DFT results

1. hexagonal MoReTe$_{4}$ (space group P$\bar{6}$m2), under 4.5 GPa: PBE+D3(BJ) cell volume per atom 22 A^3/atom
2. monoclinic InGa$_{3}$Al$_{2}$P$_{6}$ (space group Pm), [010] axis strained uniaxially by +1.5%: DFT (PBE) cell volume per atom 22 A^3/atom
3. rhombohedral Zn$_{7}$S$_{4}$Se$_{3}$ (space group R3m): DFT (PBEsol) cell volume per atom 21 A^3/atom
4. monoclinic Cu$_{2}$BiSbS$_{4}$ (space group P2$_{1}$/m), [010] axis strained uniaxially by -2.4%: PET-OMat-S+D3(BJ) (machine-learned potential) cell volume per atom 20 A^3/atom
5. Sr2HfTiO6 (space group P4/mmm): PET-MAD-S 1.6 (machine-learned potential) cell volume per atom 13 A^3/atom
6. monoclinic Co$_{2}$Ni$_{3}$Cu$_{2}$ (space group Cm), [001] axis strained uniaxially by -0.8%: EAM (force field) cell volume per atom 11 A^3/atom
7. trigonal ordered Sn$_{0.5}$Si$_{0.5}$O$_{2}$ (space group P321): MACE-MPA-0 (machine-learned potential) cell volume per atom 20 A^3/atom
8. trigonal ordered Ta$_{0.5}$Nb$_{0.5}$N (space group P$\bar{3}$m1): DFT (PBEsol) cell volume per atom 10 A^3/atom